Simulation summary

| formula | symmetry | system | theory | remark | result |
|---|---|---|---|---|---|
| 4H-SiC | - | Al–N complex (Al_Si–N_C), energetically preferred configuration in each charge state | HSE06 hybrid DFT | not checked against measurements | ΔE^f (q = 0, hydrostatic, ΔV/V_0 = -1.5%) 10 meV; ΔE^f (q = 0, hydrostatic, ΔV/V_0 = +1.5%) -11 meV; E_form(ε_biax = -2%) − E_form(ε_biax = 0), (001) plane, q = 0 39 meV; E_form(ε_biax = +2%) − E_form(ε_biax = 0), (001) plane, q = 0 -54 meV; E_form(ε = -1%) − E_form(ε = 0), uniaxial σ ∥ [100], q = 0, lowest-energy orientation 4 meV; E_form(ε = +1%) − E_form(ε = 0), uniaxial σ ∥ [100], q = 0, lowest-energy orientation -13 meV |
| In-Zn-O in the amorphous phase (In:Zn at. ratio 1:2) | - | Zn atom (with a share of the trapped electrons; neighbours O at 1.93 and 2.00 Å; nearest metal Zn at 2.55 Å; 1.6 Å from the defect) at an O vacancy holding one H (charge -1; as H on metal; the missing O was bonded to 4 Zn; nearest metals Zn at 1.6 Å, Zn at 1.6 Å, Zn at 1.8 Å, Zn at 2.1 Å and Zn at 3.3 Å) | HSE06 on r2SCAN geometries | such values missed their lab check; a learned potential made the glass; it may ionize in a larger cell; metals trap two of the electrons, and in HSE06 such forms are almost never as stable as charge +1 | ⁶⁷Zn NQCC (C_Q) 38.0 MHz; electric-field-gradient (EFG) asymmetry η 0.35 |
| amorphous Si3N4 with 4.3 F and 4.3 NH per nm² | - | C atom (bonded to 2 H, O and C) of intact adsorbed EtOH, coverage 0.86 per nm² | r2SCAN ΔSCF on r2SCAN+rVV10 geometries | not checked against measurements; one small patch, and a learned potential made the glass; the surface is metastable, as it has a lower form | C 1s XPS binding-energy shift from gaseous ethanol C bonded to 2 H, O and C -0.13 eV; initial-state part of the C 1s shift (relative to C bonded to 2 H, O and C in gaseous EtOH) 1.16 eV; final-state (screening) part of the C 1s shift (relative to C bonded to 2 H, O and C in gaseous EtOH) -1.29 eV |
| TiAl3 | I4/mmm | S migration by the interstitial mechanism | RPBE on rescaled r2SCAN geometries | not checked against measurements | energy barrier to diffusion parallel to the (001) plane uncorrected for zero-point vibrations 0.64 eV; ZPE-corrected (001) in-plane migration barrier (ZPE from r2SCAN) 0.60 eV |
| gaseous Al2(NHtBu)2(NMe2)4 in the saturated vapor over solid Al2(NHtBu)2(NMe2)4 | - | crystal of discrete molecules packed in P21/c, 2 f.u. in the primitive cell | r2SCAN-D4//rev-vdW-DF2 | the same calculation in rev-vdW-DF2 missed its lab check on differences between like compounds; melting and decomposition are ignored; this method overstates metal-organics' vapor pressures, on average over tenfold | mol. frac. at temp. where VP is 1 Torr 1 |
| H-terminated Ge(001)-(2×1) | - | reaction SnH4(g) + H* → SnH3* + H2(g) (exchange with a surface group; the two bonds swap partners) at a surface Sn atom next to Ge, 2.56 nm² slab cell | transition-state theory on r2SCAN+rVV10 | not checked against measurements | log₁₀ of the rate of crossing the barrier from the gas, per free site, in s⁻¹, at p = 1 Torr and T = 300 °C -6.6; log₁₀ of the rate of crossing the barrier from the gas, per free site, in s⁻¹, at p = 1 Torr and T = 400 °C -5.1; log₁₀ of the rate of crossing the barrier from the gas, per free site, in s⁻¹, at p = 1 Torr and T = 500 °C -4.1; log10 of the surface reaction rate constant in s⁻¹, starting from the adsorbed state, at 300 °C 1.4; log10 of the surface reaction rate constant in s⁻¹, starting from the adsorbed state, at 400 °C 3.0; log10 of the surface reaction rate constant in s⁻¹, starting from the adsorbed state, at 500 °C 4.2 |
| Mo in bcc W (lattice diffusion) | - | - | r2SCAN meta-GGA | this method missed its lab check | sum of migration energy and any defect formation energy 5.43 eV |
| hydroxylated wurtzite ZnO(0001) (5.6 bridging OH/nm²) | - | F atom (bonded to Zn of the surface; accepting an H bond from O) of reacted NF3 (split into NO (with O from the slab, on O) and 3 × F (on Zn)), at a coverage of 0.92/nm² | HSE06 ΔSCF on r2SCAN+rVV10 geometries | not checked against measurements; the slab has an unscreened polarization field; other products may be lower | F 1s binding energy shift relative to F bonded to N in gas-phase NF₃ -8.06 eV |
| near-interfacial O vacancy in the am-Al₂O₃/SnO(001) heterostructure | - | 2.7 Å into the amorphous Al2O3 from interface 1, total charge +1, reaction: H in the O vacancy → the vacancy + H on a nearby anion | r2SCAN+rVV10 + harmonic transition-state theory | one path at one site in one model; only H's modes are counted; no tunnelling; not checked against measurements | hydrogen-to-deuterium isotope effect on the forward reaction rate at 125 °C 1.7; hydrogen-to-deuterium isotope effect on the forward reaction rate at 400 °C 1.5 |
| HfB2 | P6/mmm | AlB2-type structure, in tension along [10-10], other stresses relaxed | r2SCAN meta-GGA | - | smallest boron–boron separation at maximum stress between atoms that were neighbours at zero strain 1.77 Å; maximum B-B distance at maximum stress among pairs that are neighbors at zero strain 2.17 Å; shortest interatomic distance d(Hf–B) at the highest stress for pairs that were neighbours before straining 2.54 Å; largest separation of initially neighbouring hafnium and boron atoms at the highest stress reached 2.57 Å |
| cubic rocksalt (B1) Zn₀.₆₇Mg₀.₃₃O doped with scandium on 4.17% of the cation sites, charge-balanced by vacancies on 2.08% of the cation sites | - | fully relaxed, single Zn₂₉Mg₁₆Sc₂O₄₈ SQS | r2SCAN+rVV10 | - | Bader charge of Zn (average) 1.32 e; Bader charge of Mg (average) 1.75 e; Bader charge of Sc (average) 2.07 e; Bader charge of O (average) -1.47 e |
| monoclinic HfO₂ | P2₁/c, No. 14 | Lu–Ti complex (Lu_Hf–Ti_Hf), charge +2, spin 3/2, about C1 symmetry, nucleus: Hf with 7 O at 2.03 to 2.29 Å, 2.29 Å from the atom with the most spin | r2SCAN on HSE06 geometries | hardly checked against measurements for such a metal; the isotropic part lacks core polarization | isotropic component of the ¹⁷⁷Hf hyperfine tensor -10.1 MHz; ¹⁷⁷Hf anisotropic hyperfine parameter b (A∥ = a + 2b) -0.10 MHz |
| H-terminated Si(110) (apart from the reaction site) | - | band of the Ge-Si stretch of SiH2 bonded to Cl and Ge (one mode per cell) at the reacting site before the step SiH2Cl* → SiH* + HCl(g) (at two bonded surface atoms (Ge-SiH2Cl and Ge-H)), lateral cell size 1.3 nm² | DFT (PBEsol) | not checked against measurements; less sure, as it couples to atoms that were held; rough, from few k-points | in-plane IR intensity per cell (x + y) 1.3 km/mol |
| Si₃H₈(ads) → SiH₃SiH₂SiH₂(ads) + H(ads) on Si-terminated CoSi₂(111), CH₂CHCH₂-precovered at 6.3 nm⁻² | - | simulation cell of 1.12 nm² in the surface plane | r2SCAN+rVV10//rev-vdW-DF2 | the same calculation in rev-vdW-DF2 missed its lab check on clean surfaces' barriers; the surface itself rearranges; the barrier may be too high, as the path starts above the reactants' lowest state; the layer rearranges into a higher form than its reference, and a lower one may exist; the search may have missed a lower arrangement of the layer; a lower path may have been missed; only an estimate, as no saddle converged | activation energy from the adsorbed reactant 1.58 eV |
| a-InGaZnO (In:Ga:Zn = 3:2:1) | - | O atom (bonded to 1 Ga and 3 Zn at 1.85 to 2.20 Å), melt-quench model no. 6, without defects | HSE06 on r2SCAN geometries | such values missed their lab check; a learned potential made the glass; the sign means little, as η is near 1 | C_Q(¹⁷O) -3.34 MHz |
| the aqueous cleavage of the Si-N bond of SiF2-NH in the ring SiF2NH(SiH2NH) (a cluster model of silicon nitride) by OH⁻ | - | 3 further explicit waters, etchant at 1 mol/L, an alternative to the lowest path found, associative path | ωB97M-V/SMD//B3LYP-D4 | this method missed its lab check; ωB97M-V's Si-N barriers are far below those from measured etch rates | ΔG‡(25 °C, largest rise from reactants or any earlier minimum) 38.7 kJ/mol |